DFT results

* MgV3Fe8 [R3m]: BEEF-vdW (remark: doubtful) density of states within about 0.4 eV of the Fermi energy 1.068 states/eV per atom, spin polarization ratio near the Fermi energy -19.97 %, maximum local spin moment 2.042 Bohr magnetons